Computed values

r2SCAN ΔSCF on r2SCAN+rVV10 geometries run on Ir(111)-(2×2) with 0.25 ML of O in fcc sites, surface Ir atom (bonded to 9 Ir, and to C of the adsorbate; 1.1 Å below the adsorbate-free surface's top heavy atom; one of 2 alike) beside reacted W(CO)6 (split into C4O4W (on Ir and O) and 2 × CO (on Ir)), coverage 0.98 per nm² (remark: its lab check passed, but had no case like this; other products may be lower) finished: binding energy of the Ir 4f7/2 photoemission line (zero at the Fermi level, calibrated using one measured line) = 61.02 eV, iridium 4f7/2 core-electron binding energy shift (ΔCEBE) from the same level in the substrate = 0.21 eV, initial-state component of the Ir 4f7/2 binding energy shift with respect to the substrate line = -0.15 eV, relaxation contribution to the Ir 4f7/2 chemical shift with respect to the substrate peak = 0.36 eV